Simulation summary

At the r²SCAN-D4//ωB97X-D3(BJ) level, the gas-phase ion-pair formation e⁻ + Ge(iPr)Cl3 → GeCl3⁻ + iPr⁺ + e⁻ (remark: not checked against measurements) shows a thermodynamic threshold energy at 0 K of 6.53 eV.
At the ωB97M-V//ωB97X-D3(BJ) level, dissociative ionization of gaseous NbCl<sub>5</sub>(CO) into NbCl<sub>4</sub>(CO) + Cl⁺ + 2 e⁻ by electron impact (remark: not checked against measurements) shows a thermodynamic threshold energy at 0 K of 15.68 eV.
According to B2GP-PLYP-D3(BJ)//ωB97X-D3(BJ), the gas-phase dissociative ionization e⁻ + AlMe(O2CH) → Al(O2CH)⁺ + CH3 + 2 e⁻ (remark: not checked against measurements) has a thermodynamic threshold energy at 0 K of 10.03 eV.
At the B2GP-PLYP-D3(BJ)//ωB97X-D3(BJ) level, dissociative electron capture by gaseous SiH<sub>2</sub>(OSiH<sub>3</sub>) to form the SiH<sub>2</sub>⁻ anion and neutral SiH<sub>3</sub>O (remark: not checked against measurements) shows a thermodynamic threshold energy at 0 K of 3.59 eV.
According to r²SCAN-D4//ωB97X-D3(BJ), the gas-phase dissociative ionization e⁻ + SnMe3(SMe) → SnMe3 + SMe⁺ + 2 e⁻ (remark: not checked against measurements) has a thermodynamic threshold energy at 0 K of 12.01 eV.
At the r²SCAN-D4//ωB97X-D3(BJ) level, the gas-phase dissociative ionization e⁻ + HfCl(OMe)3 → HfCl(OMe)2 + OCH3⁺ (rearranged) + 2 e⁻ (remark: not checked against measurements) shows a thermodynamic threshold energy at 0 K of 12.38 eV.
According to B2GP-PLYP-D3(BJ)//ωB97X-D3(BJ), the gas-phase dissociative ionization e⁻ + CuEt → Cu⁺ + C2H5 + 2 e⁻ (remark: not checked against measurements) has a thermodynamic threshold energy at 0 K of 10.02 eV.
At the ωB97M-V//ωB97X-D3(BJ) level, the gas-phase dissociative ionization e⁻ + BMeCl2 → BCl2⁺ + CH3 + 2 e⁻ (remark: not checked against measurements) shows a thermodynamic threshold energy at 0 K of 11.82 eV.